DFT results

Task: estimate the r2SCAN+rVV10 result for nickel on a lattice site in Si-III (sublattice concentration 1/64).
Answer: substitution energy 0.65 eV